PBE force theorem predicts that CsVBr3 (P63/mmc) (transition: Néel) has a paramagnetic Curie temperature θ_p (force theorem) of -363 K.